At the r²SCAN+U level, Tl2PbPu3O12 (No. 2) shows a volume magnetization μ0M of 0.077 T.